First-principles data

a-SiO2 with 4.1 surface OH sites per nm², band of the rock of CH2 bonded to C and Si (mixed with the rock of CH2 bonded to two C; the lower in wavenumber of 2 such; one mode per cell) at the reacting site after the step O-H* + Si(nPr)(OMe)3 → O-Si(nPr)(OMe)2* + MeOH, in-plane cell area of 1.5 nm²
functional: r2SCAN+rVV10
remark: such values missed their lab check in r2SCAN+rVV10; one small patch, and a learned potential made the glass; the product may have lower forms; less sure, as it couples to atoms that were held
harmonic wavenumber: 678 cm-1
harmonic wavenumber with D in place of H: 524 cm-1

bare cubic TaN(100), distorted, C atom (in C3H10NSi; bonded to 3 H and Si; one of 2 alike) of reacted SiMe3(NHSiMe3) (split into C3H10NSi (on Ta) and C3H9Si (on Ta)), coverage 0.65 per nm²
functional: PBEsol ΔSCF on r2SCAN+rVV10 geometries
remark: not checked against measurements; the thin slab distorts; the surface is metastable, as it has a lower form; the slab is probably too thin, so it may be 0.4 eV off; other products may be lower; the hole is probably overscreened in this small cell; a charge-transfer final state, so the main line may lie higher
core-level C 1s binding-energy shift (relative to C bonded to 3 H and Si in gaseous SiMe3(NHSiMe3), after adding the adsorbate-free surface's work function): -1.06 eV

AlN(10-10) with NH2 on every surface Al and H on every surface N, one per atom, reaction N-AlMe2* + H → N-AlMe* + CH4 (ligand's removal by a hydrogen atom; following N-H* + AlMe3 → N-AlMe2* + CH4; the grafted Al is bonded to one N and one NH2 of the surface), A = 0.93 nm² per surface cell
functional: rev-vdW-DF2//r2SCAN+rVV10
remark: not checked against measurements
activation barrier (from the adsorbed state): 0.80 eV
transition-state energy (relative to the separated reactants): 0.48 eV
reverse barrier (from the adsorbed products): 2.03 eV

bare Ru(0001) versus amorphous Si3N4 with 4.3 NH2 and 4.3 NH per nm², initial uptake of bis(ethylcyclopentadienyl)ruthenium after the inhibitor C6H6 (100 Pa; a full layer wherever it stays), precursor at 10 Pa
functional: transition-state theory on r2SCAN+rVV10 (no better than guessing on published processes)
remark: this method missed its lab check on sticking probabilities; first steps on ideal surfaces, not a film's selectivity; one patch of a glass that a learned potential made; the slab has a lower form; this approach missed its lab check on selectivity; uptake on Ru(0001) is rough; uptake on Si3N4 is rough
log10 of the uptake rate on Ru(0001) over that on Si3N4 (150 °C): 10.4
log10 of the uptake rate on Ru(0001) over that on Si3N4 (250 °C): 8.4

fcc Ir in Fm-3m, Co on Ir's site
functional: DFT (PBEsol)
local moment on the solute: 1.0 μB
change in the total moment from the defect: 1.2 μB

isolated neutral Ru–Xe atom pair, zero of energy at infinitely separated atoms, lowest electronic state obtained
functional: scalar-relativistic PBE0
remark: not checked against measurements
interaction energy (0.35 Å apart): 8917.6 eV
interaction energy (0.4 Å apart): 6159.8 eV
interaction energy (0.45 Å apart): 4452.8 eV
interaction energy (0.5 Å apart): 3312.3 eV
interaction energy (0.6 Å apart): 1889.9 eV
interaction energy (0.7 Å apart): 1094.0 eV

free-standing (001) slab of polar orthorhombic (Pca21) Hf0.5Zr0.5O2 with 8 cation layers, spontaneous polarization along c, Hf/Zr/Hf/Zr plane sequence, 2 H2O/26 Å² adsorbed on each face, 1 H⁺/26 Å² shifted from the + face to the − face
functional: PBEsol on r2SCAN+rVV10 geometries
remark: not checked against measurements; sensitive to the arrangement of H
vacuum level at the polarization's positive face minus that at its negative face: 0.58 eV

hydroxylated monoclinic HfO2(001), with 7.6 bridging OH per nm², after replacing 7.6 OH per nm² by Br, removal of one surface atom as HfBr4(g), 1.05 nm² cell
functional: RPBE//r2SCAN+rVV10
remark: not checked against measurements; an upper bound
removal energy (at the easiest site found, with any ligands taken from the surface): -1.99 eV

wurtzite BeO in P63mc, Ni on Be's site
functional: DD-RSH-CAM
distance from the Ni atom to its nearest neighbour, O (charge -1): 1.93 Å
displacement of the Ni atom from the lattice site (charge -1): 0.01 Å
distance from the Ni atom to its nearest neighbour, O (charge -2): 1.87 Å
displacement of the Ni atom from the lattice site (charge -2): 0.40 Å

an O vacancy holding one H in amorphous InGaZnO4, charge +1, with H bonded to Ga at 1.58 Å, In at 2.43 Å, and 2.61 Å from the nearest O
functional: DFT (r2SCAN)
remark: a learned potential made the glass; this method's wavenumbers just missed their lab check
highest harmonic wavenumber of H: 1818 cm-1
Bader charge of H: -0.44 e

isolated neutral Mn–Xe atom pair, zero of energy at infinitely separated atoms, lowest electronic state obtained
functional: scalar-relativistic LDA
remark: not checked against measurements
interaction energy (3.5 Å apart): -0.058 eV
interaction energy (3.75 Å apart): -0.067 eV

clean Pt(111) surface, reaction RuCpEt(CO)2 → C9H9O2Ru* + H* (by C-H scission; RuCpEt(CO)2 = dicarbonyl(cyclopentadienyl)(ethyl)ruthenium), A = 1.07 nm² per cell
functional: r2SCAN+rVV10
remark: its electronic state is in doubt
Bader charge of the reacting Pt atom at the transition state: 0.04 e
Bader charge of the reacting C atom at the transition state: -0.16 e
Bader charge of the reacting H atom at the transition state: 0.08 e

OSG (SiCOH) with one methyl group per three Si atoms (modeled as Si30C10O55H30), one NO molecule, at the critical doorway of a single cell, a ring made of 12 Si and 12 O, centred 1.24 Å from the nearest atom in the unperturbed glass structure, closest approach (O–H) of 2.21 Å
functional: PBE0-D3(BJ) on r2SCAN+rVV10 geometries
remark: not checked against measurements; the glass is a bond-switching model; the search can miss sites where the gas takes an electron or reacts; the top is approximate, as no saddle converged
barrier to permeation (highest point of the easiest path through the glass, relative to the free gas): 0.48 eV
barrier to diffusion (highest point of the easiest path through the glass, relative to the lowest site): 0.72 eV

bare Si(100) with tilted surface dimers in a p(2×2) arrangement, etch step (*Si)2(*SiF)SiF → the surface without it + SiF2(g) (SiF2 leaving, with its neighbour's F; once the site has reacted with 1 F2), surface area of 1.18 nm² per cell
functional: HSE06-D3(BJ)//r2SCAN+rVV10
remark: r2SCAN+rVV10 missed its lab check on barriers; for the first to leave a perfect terrace; it's only for a move to another site; other bonds change too; the saddle may be that of another motion
overall barrier (largest rise from any state to a later one, desorption included): 5.00 eV

an 8-layer stack of MoS2 in AbA BcB CaC AbA BcB CaC AbA BcB stacking, sites lettered from the bottom, anions in capitals
functional: DFT (LDA)
remark: not checked against measurements
spacing between the facing atomic planes of layers 1 and 2 (from the bottom): 2.893 Å
spacing between the facing atomic planes of layers 2 and 3 (from the bottom): 2.894 Å
spacing between the facing atomic planes of layers 3 and 4 (from the bottom): 2.895 Å
spacing between the facing atomic planes of layers 4 and 5 (from the bottom): 2.894 Å
spacing between the facing atomic planes of layers 5 and 6 (from the bottom): 2.895 Å
spacing between the facing atomic planes of layers 6 and 7 (from the bottom): 2.894 Å

process PbO(g) + e⁻ → Pb(g) + O⁺(g) + 2e⁻
functional: B2GP-PLYP-D3(BJ)//ωB97X-D3(BJ)
remark: not checked against measurements; an atom's spin-orbit lowering may be too small
thermochemical threshold energy at 0 K: 17.89 eV